Computed values

* HfZr$_2$O$_6$ (space group P$\bar{3}$m1, no. 164): HSE06@PBE computed direct band gap 5.543 eV
* rhombohedral AgBiSe2 (space group R-3m), +3% uniaxial strain along [0001], other dimensions held: HSE06@PBE computed direct band gap 1.389 eV
* HfZrO4 (space group P-4m2): DFT-PBEsol computed direct band gap 4.323 eV
* fluorite-type mercuric fluoride: HSEsol computed direct band gap 2.730 eV